Calculations on Ag incorporated on the Hf sublattice in m-HfO2 (spin-polarized, total moment 0 μB at charge state +1 and 1 μB at charge state 0) with r2SCAN (remark: one charge is never the lowest (negative U); the host also self-traps holes; such energies were too low in their lab check) yield a vertical optical ionization energy, hole to the valence band, initial charge state +1 of 2.33 eV.